DFT results

Hg₂Cr₂TaS₆ (mercury chromium tantalum sulfide) (No. 12); r²SCAN+rVV10; V/N 22.3 Å³/atom
intermetallic TaV₅W₆ (No. 71); DFT-r2SCAN; V/N 14.8 Å³/atom